First-principles data

Q: What does DFT-PBEsol give for GeSi₄C₄Sn (space group I4̄, No. 82) (-0.75% uniaxial strain along [001])?
A: The calculated energy band gap is 0.93 eV.

Q: What does DFT-r2SCAN give for Ni₂PtCoFe₂ (space group P4mm, No. 99) (-1.6% biaxial strain in the (110) plane)?
A: The calculated energy band gap is 0.00 eV.

Task: estimate the MS1 result for PtBaSeO₆ (space group P312, No. 149) (on the lattice of BaPtTeO6).
Answer: calculated energy band gap 1.95 eV

Task: estimate the DFT-PBEsol result for AgLaPbSeTe₂ (space group Cmcm, No. 63).
Answer: calculated energy band gap 0.94 eV

Q: What does DFT-HSE06 give for AlGa₄P₂As₃ (space group R3m, No. 160) (+3% biaxial strain in the (0001) plane)?
A: The calculated energy band gap is 1.38 eV.

Task: estimate the DFT-HSE06 result for Al₃As₂Sb (space group I4̄m2, No. 119) (+2.25% biaxial strain in the (110) plane).
Answer: calculated energy band gap 1.58 eV

Task: estimate the HSE03+SOC result for HfCu (space group Pmma).
Answer: calculated energy band gap 0.00 eV

Task: estimate the HSE12s result for Tl₄CdSb₄Te (space group R3m, No. 160).
Answer: calculated energy band gap 0.00 eV

Q: What does RS-DDH+SOC give for InBiSb₂S₆ (space group Cm, No. 8) (at 2 GPa)?
A: The calculated energy band gap is 0.90 eV.

Task: estimate the DFT (LDA) result for tolovkite (IrSbS).
Answer: calculated energy band gap 1.38 eV

Q: What does DFT-HSE06 give for NbVRu (space group I4mm)?
A: The calculated energy band gap is 0.00 eV.

Task: estimate the DFT-HSE06 result for Al₂Cu₃Ni (space group Cmmm, No. 65).
Answer: calculated energy band gap 0.00 eV

Q: What does DFT-HSE06 give for hexagonal WC (space group P6̄m2, No. 187) (+2.25% shear strain between [0001] and [11-20])?
A: The calculated energy band gap is 0.00 eV.
As measured, unstrained WC (P-6m2) has a band gap of 0 eV (a metal, no gap).

Task: estimate the optPBE-vdW result for RhPt5 (space group C2/m) (+2.4% uniaxial strain along [100]).
Answer: calculated energy band gap 0.00 eV

Q: What does DFT-HSE06 give for TiZrHfBa₃O₉ (space group P3m1, No. 156)?
A: The calculated energy band gap is 4.17 eV.

Task: estimate the r²SCAN+SOC result for RbAgC2 (space group P4/mmm).
Answer: calculated energy band gap 2.72 eV